compound; symmetry; theory; remark; mixing enthalpy with respect to I-42m CuHg2GaS4 and I-42m CuHg2GaTe4 [meV/atom]
monoclinic CuHg2GaTe2S2; C2, No. 5; LAK; doubtful: it includes the strain energy of another functional's geometry; 21.04